Within rev-vdW-DF2, the band of the antisymmetric C-H stretch of CH3 bonded to N (the lower in wavenumber of 2 such; 6 modes per cell) at the reacting site after the step Ge-O-H* + Hf(NMe2)4 → Ge-O-Hf(NMe2)3* + HNMe2 (earlier: GeCl4 binds at O-H and loses Cl as HCl, then H2O replaces the grafted group's Cl with OH, releasing HCl (three times)) on SiO2(101) (α-cristobalite, 4.9 single silanols/nm²) (1.6 nm² per periodic cell) (remark: the product may have lower forms) is found to have a mean bond distance of the stretching bonds of 1.110 Å.